Computed values

Within r2SCAN+U, AgCuRhTiO4 [P4/nmm] is found to have a formation enthalpy of -1.32 eV/atom.
GeNbO4 [P1, triclinic] was studied in DFT-r2SCAN, where its formation enthalpy equals -2.27 eV/atom.
Within DFT-r2SCAN, BiAu3CaF2 [P4/nmm, tetragonal] is found to have a formation enthalpy of -1.53 eV/atom.
LiYVO4 [Pmc21] was studied in r2SCAN+U, where its formation enthalpy equals -2.94 eV/atom.
Within DFT-r2SCAN, La3Mg4Sb5O21 [P1] is found to have a formation enthalpy of -2.47 eV/atom.
Within DFT-r2SCAN, Co6Ir [C2/m] is found to have a formation enthalpy of 0.02 eV/atom.
NbAlSrBaO6 [F-43m, cubic] was studied in DFT-r2SCAN, where its formation enthalpy equals -3.25 eV/atom.
Ir3Ni4Ta2Se [Immm, orthorhombic] was studied in r2SCAN+rVV10, where its formation enthalpy equals -0.50 eV/atom.
Within r2SCAN+rVV10, SnInGeN3 [P63, hexagonal] (nonmagnetic calculation) is found to have a formation enthalpy of -0.07 eV/atom.
Within DFT-r2SCAN, Hf2ZnO5 [P63/mmc, hexagonal] is found to have a formation enthalpy of -2.98 eV/atom.
Within DFT-r2SCAN, Sm2La2Ca7O9 [I4/mmm, tetragonal] is found to have a formation enthalpy of -2.84 eV/atom.
Within r2SCAN+rVV10, V2IrO7 [P-1, triclinic] is found to have a formation enthalpy of -1.95 eV/atom.